Computed values

Compound; Space group; System; lab value; Theory; Remark; Result
Ag2ZnAsSeS3; Cm; Cm order with 50% unlike pairs; -; WC; doubtful: it includes the strain energy of another functional's geometry; E_form -0.16 eV per atom
S1 Se3 Ta1 V1; P3m1; -; -; DFT-LDA; doubtful: it includes the strain energy of another functional's geometry; E_form -0.85 eV per atom
Cr1 Mg1 Rh2; P4/mmm; -; -; GGA-PBEsol; -; net magnetic moment μ 0.56 μB/atom
NaTaI6; C2/m; +2% biaxial strain in the (010) plane, other dimensions held; -; HSE06+D3; -; "average nearest-neighbor distance ⟨d_NN⟩ 2.794 Å; shortest bond length from Na to its first coordination sphere 3.163 Å; longest Na–X distance (X = first-shell neighbor) 3.497 Å"
alpha-GeSe; -; +1.5% biaxial strain in the (001) plane; -; r2SCAN+rVV10; -; "longest Se–X distance (X = first-shell neighbor) 2.577 Å; perpendicular strain ε_⊥ along the (001) normal -1.783 %"
N1 Pb1 Sc1 Ti1; P-3m1; P-3m1 order with 17% unlike pairs; -; HSE; -; density of states N(E) averaged over approximately E_F ± 0.4 eV 0.390 states/eV per atom
Co2 Ni2 Pt3; I4mm; -; -; SOGGA; doubtful: it includes the strain energy of another functional's geometry; E_form -0.03 eV per atom
Au2 Fe1 N2 Ni5; I4/mmm; -; -; r²SCAN; -; net magnetic moment μ 0.39 μB/atom
Ga1 In1 Se2 Te2 Zn1; C2; -; -; GGA-PBEsol; -; K_0 35 GPa
Ge7 Si3; I-4m2; +1.6% uniaxial strain along [100]; -; r²SCAN; -; volume 22.1 A^3/atom
Ca3 N2; P-3m1; -; Ca3 N2 (α, anti-bixbyite, Ia-3): band gap 1.55 eV; HSE; -; calculated electronic band gap 2.74 eV
Bi2 C1 N2 O2; P6_3/mmc; -; -; DD-r2SCANH; -; calculated electronic band gap 3.09 eV
Ta; Im-3m; -; -; DFT-LDA; -; "density of states N(E) averaged over approximately E_F ± 0.2 eV 1.307 states/eV per atom; mean magnitude of the group velocity on the Fermi surface 6.236 10⁵ m/s"
CaTiP2O8; C2/m; +3.6% biaxial strain in the (100) plane; -; mTASK; -; median energy of optical excitations 11.34 eV
Al2 Ga1 In3 N5 Sb1; Cm; -; -; r²SCAN; -; "calculated density 5.681 g/cm^3; average nearest-neighbor distance ⟨d_NN⟩ 2.028 Å; unit cell dimension a 12.27 Å; lattice parameter b 3.307 Å; lattice parameter c 10.29 Å; interaxial angle β in the conventional cell 112.5 degrees"
V1 Zn3; P6_3/mmc; -; -; SevenNet-0 (machine-learned potential); -; lowest ω_opt(Γ) (< 0 if imaginary) 61.59 cm^-1
Ti6ZnGa; Pm-3; -; -; r²SCAN; -; E_form -0.24 eV per atom
Ag4 Au5 Sb1; P3m1; at 16 GPa; -; HSE; -; calculated electronic band gap 0.00 eV
SiGe3N4O2; P1; -; -; DFT-LDA; doubtful: it includes the strain energy of another functional's geometry; E_form -1.14 eV per atom
VSn2PtSe8; P3m1; +0.8% uniaxial strain along [0001]; -; HSEsol; -; calculated electronic band gap 0.00 eV
In1 Te4 Zr2; P2/m; -; -; GGA-PBEsol; -; E_form -0.74 eV per atom
Al3 Mo2 Nb4; P-3m1; -; -; r²SCAN; -; density of states N(E) averaged over approximately E_F ± 0.2 eV 0.752 states/eV per atom
Ba1 Ca5 O6; C2/m; +3% biaxial strain in the (001) plane; -; HSE; -; "calculated min. direct gap 4.914 eV; elastic strain energy 16.91 meV atom⁻¹; average in-plane normal stress (+ tensile, − compressive) 5.845 GPa"
Mo2 Ru3 Ti1; P-6m2; -; -; SevenNet-0 (machine-learned potential); without LO-TO splitting; highest optical phonon frequency at Γ 242 cm^-1